First-principles data

Crystal  Symmetry  Case  Theory  Remark  me* [m_e]
Mg1 O3 Ti1  P4mm, No. 99  under an applied pressure of 5 GPa  PBE+U  -  0.50
Ga1 Te1  -  freestanding sheet, uniaxial strain of +3% in the sheet plane, transverse to the shortest primitive vector  r2SCAN meta-GGA  -  0.27
As4 B1 Ga1 In2  I4̄, No. 82  -  mBJ  -  0.10
Mn1 Re1 S4  P1̄, No. 2  -2.25% uniaxial deformation along [001]  PBE+D3(BJ)  doubtful  3.73